Computed values

compound  system  functional  remark  Ea [eV]
otherwise hydrogen-covered silicon (001)-(2×1) surface with SB steps in the rebonded configuration  reaction PH2* + H* → PH* + H2(g) (elimination from an adsorbed fragment; the group's H leaves with the other site's H) at two neighbouring rebonded atoms at a step's foot (Si-PH2 and Si-H), cell cross-section 4.73 nm² parallel to the surface  rev-vdW-DF2//r²SCAN+rVV10  not checked against measurements; the saddle may be that of another motion  2.31